DFT results

the reaction Cu(CH3CH(CH2)CH3)* → Cu* + CH3CH(CH2)CH3* on Al/Cu-terminated η2-CuAl(001) (axes b < c < a) by harmonic transition-state theory on r2SCAN+rVV10//rev-vdW-DF2 (remark: the same calculation in rev-vdW-DF2 missed its lab check on barriers) → base-10 logarithm of the forward reaction rate constant in s⁻¹ at 200 °C 3.2, base-10 logarithm of the forward reaction rate constant in s⁻¹ at 300 °C 4.8, base-10 logarithm of the forward reaction rate constant in s⁻¹ at 400 °C 5.9, log10 of the reverse reaction rate per site in s⁻¹ at unit coverages and 300 °C 7.3
reaction Ni(iPr-amd)2* → Ni(iPr-amd)* + iPr-amd* on Al/Ni-terminated NiAl(110) precovered with 12.2 Al per nm², 1.64 nm² cell, iPr-amd: N,N'-diisopropylacetamidinate by harmonic transition-state theory on RPBE//rev-vdW-DF2 (remark: the surface itself rearranges; the saddle has no imaginary mode on a rigid slab; may be too fast, as any rise to the separated fragments isn't counted) → base-10 logarithm of the forward reaction rate constant in s⁻¹ at 200 °C 9.7, base-10 logarithm of the forward reaction rate constant in s⁻¹ at 300 °C 10.2, base-10 logarithm of the forward reaction rate constant in s⁻¹ at 400 °C 10.5
surface reaction Al(CH3)2ClI* → Al(CH3)ClI* + CH3* over Al-terminated D0_23-ZrAl3(110) by harmonic transition-state theory on rev-vdW-DF2 (remark: this method missed its lab check on barriers) → base-10 logarithm of the forward reaction rate constant in s⁻¹ at 200 °C 2.0, base-10 logarithm of the forward reaction rate constant in s⁻¹ at 300 °C 3.9, base-10 logarithm of the forward reaction rate constant in s⁻¹ at 400 °C 5.2, log10 of the reverse reaction rate per site in s⁻¹ at unit coverages and 300 °C -0.3
surface reaction SiCl2OH_ads → SiCl2_ads + OH_ads on Mo5Si3(110), Si termination by harmonic transition-state theory on rev-vdW-DF2 (remark: this method missed its lab check on barriers) → base-10 logarithm of the forward reaction rate constant in s⁻¹ at 200 °C 7.3, base-10 logarithm of the forward reaction rate constant in s⁻¹ at 300 °C 8.3, base-10 logarithm of the forward reaction rate constant in s⁻¹ at 400 °C 9.0, log10 of the reverse reaction rate per site in s⁻¹ at unit coverages and 300 °C 8.5
HCHO(a) → HCO(a) + H(a) on Ru(0001) precovered with 1.3 1,5-COD/nm², 1.59 nm² cell, cod: 1,5-cyclooctadiene by harmonic transition-state theory on r2SCAN+rVV10//rev-vdW-DF2 (remark: the same calculation in rev-vdW-DF2 missed its lab check on clean surfaces' barriers) → base-10 logarithm of the forward reaction rate constant in s⁻¹ at 200 °C 11.8, base-10 logarithm of the forward reaction rate constant in s⁻¹ at 300 °C 12.1, base-10 logarithm of the forward reaction rate constant in s⁻¹ at 400 °C 12.3, log10 of the reverse reaction rate per site in s⁻¹ at unit coverages and 300 °C 7.0
NbBr5* → NbBr4* + Br* on Nb-precovered, Si-terminated NbSi2(10-12) (16.9 Nb/nm²), simulation cell of 1.53 nm² in the surface plane by harmonic transition-state theory on rev-vdW-DF2 (remark: this method missed its lab check on clean surfaces' barriers; the surface itself rearranges; a bond is so stretched that an adsorbate may be little more than its pieces; the layer rearranges into a lower form than its reference; an adsorbed state may be short-lived; it may split as it lands; counts from the reactant's rearranged layer; the layer is metastable; only an estimate, as no saddle converged; may be too fast, as any rise to the separated fragments isn't counted) → base-10 logarithm of the forward reaction rate constant in s⁻¹ at 200 °C 12.8, base-10 logarithm of the forward reaction rate constant in s⁻¹ at 300 °C 12.7, base-10 logarithm of the forward reaction rate constant in s⁻¹ at 400 °C 12.6
dissociation of adsorbed C2H4 into 2 adsorbed CH2 on the Al-terminated Ni2Al3(10-11) surface by harmonic transition-state theory on RPBE//rev-vdW-DF2 → base-10 logarithm of the forward reaction rate constant in s⁻¹ at 200 °C -4.4, base-10 logarithm of the forward reaction rate constant in s⁻¹ at 300 °C -1.3, base-10 logarithm of the forward reaction rate constant in s⁻¹ at 400 °C 0.9, log10 of the reverse reaction rate per site in s⁻¹ at unit coverages and 300 °C -4.5, log10 γ at 300 °C, γ = reaction probability per gas-surface collision -7.9
the reaction SiI2N(CH3)2* → SiIN(CH3)2* + I* on Sc/Si-terminated ScSi(010) (axes c < a < b) by harmonic transition-state theory on optB88-vdW//rev-vdW-DF2 (remark: the same calculation in rev-vdW-DF2 missed its lab check on barriers; the saddle is mainly another motion than the bond's breaking; a reactant or product has no intact minimum) → base-10 logarithm of the forward reaction rate constant in s⁻¹ at 200 °C 11.6, base-10 logarithm of the forward reaction rate constant in s⁻¹ at 300 °C 11.7, base-10 logarithm of the forward reaction rate constant in s⁻¹ at 400 °C 11.8
SiH3Cl* → SiH3* + Cl* on Co/Si-terminated CoSi(100) with 4.3 preadsorbed PF3 per nm², simulation cell of 1.17 nm² in the surface plane by harmonic transition-state theory on rev-vdW-DF2 (remark: this method missed its lab check on clean surfaces' barriers; it may split as it lands) → base-10 logarithm of the forward reaction rate constant in s⁻¹ at 200 °C 4.2, base-10 logarithm of the forward reaction rate constant in s⁻¹ at 300 °C 5.6, base-10 logarithm of the forward reaction rate constant in s⁻¹ at 400 °C 6.5
surface Ni(CO)4 splitting into Ni(CO)3 and CO, all adsorbed, on Ni/Si-terminated NiSi(111) precovered with 6.9 CO per nm², simulation cell of 1.16 nm² in the surface plane by harmonic transition-state theory on RPBE//rev-vdW-DF2 (remark: the surface itself rearranges; the layer rearranges into a higher form than its reference, and a lower one may exist; may be too fast, as any rise to the separated fragments isn't counted; the reactant is unbound in this method, so this means little) → base-10 logarithm of the forward reaction rate constant in s⁻¹ at 200 °C -6.7, base-10 logarithm of the forward reaction rate constant in s⁻¹ at 300 °C -3.9, base-10 logarithm of the forward reaction rate constant in s⁻¹ at 400 °C -1.9
reaction Rh(acac)(CO)2* → Rh(acac)(CO)* + CO* on Rh(211) precovered with 1.7 acac per nm², 1.78 nm² cell, acac: acetylacetonate by harmonic transition-state theory on rev-vdW-DF2 (remark: this method missed its lab check on clean surfaces' barriers; may be too fast, as any rise to the separated fragments isn't counted) → base-10 logarithm of the forward reaction rate constant in s⁻¹ at 200 °C 7.0, base-10 logarithm of the forward reaction rate constant in s⁻¹ at 300 °C 7.9, base-10 logarithm of the forward reaction rate constant in s⁻¹ at 400 °C 8.6
the reaction AlH(N(CH3)2)* → Al(N(CH3)2)* + H* on Al/Ru-terminated RuAl(110) by harmonic transition-state theory on optB88-vdW//rev-vdW-DF2 (remark: the same calculation in rev-vdW-DF2 missed its lab check on barriers) → base-10 logarithm of the forward reaction rate constant in s⁻¹ at 200 °C 11.7, base-10 logarithm of the forward reaction rate constant in s⁻¹ at 300 °C 12.0, base-10 logarithm of the forward reaction rate constant in s⁻¹ at 400 °C 12.2